Calculated properties

1. GeHf7O32Sr16 (P2/m, No. 10), spin-unpolarized: PBE0 volume 14.9 Å³ per atom
2. (02-21)-oriented Ag3GaKO12Ta3 surface (R-3, No. 148): DFT-r2SCAN surface energy 0.84 J/m²
3. AgLuS2 (Pnma, No. 62): DFT-HSE06 calculated least direct gap 3.03 eV, density 6.56 g/cm³, energy above competing phases 6 meV/atom
4. Li2Mg2GeTe (R-3m), neutral Te vacancy: r2SCAN+rVV10 change of the net moment by a vacancy 0.00 μB
5. (2-1-14)-oriented BiKO6Te surface (P312, No. 149): DFT-r2SCAN surface energy 0.61 J/m²
6. BaIn7Sc6Te14 (R-3, No. 148): r2SCAN+rVV10 volume 31.1 Å³ per atom
7. INa2O6Sc (R-3, No. 148): DFT-r2SCAN density 4.47 g/cm³, energy above competing phases -47 meV/atom, cohesive energy 4.26 eV/atom
8. HgO40Si8Sr23 (Pmm2, No. 25): DFT-r2SCAN volume 14.2 Å³ per atom
9. CrLu2O6 (I-42m, No. 121): DFT-r2SCAN bulk modulus 145 GPa
10. Cu2GeO3 (P63/m, No. 176): DFT-HSE06 calculated band gap 1.84 eV
11. ScTi6Ru7 (R-3), (10-10) surface: DFT-r2SCAN surface energy 2.77 J/m²
12. (001)-oriented PbFCl-type OSZr surface: r2SCAN+rVV10 surface energy 0.70 J/m²
13. Al4GeSe3 (P-3m1): DFT-r2SCAN net magnetic moment 0.00 μB per atom
14. CsN2Sb (Pbca, No. 61): r2SCAN+rVV10 volume 20.1 Å³ per atom
15. CsCuS2SeTi (C2221, No. 20): r2SCAN+rVV10 bulk modulus 23 GPa
16. (11-22)-oriented Ge3Sc3Ti2 surface (P63/mcm, No. 193): DFT-r2SCAN work function 3.79 eV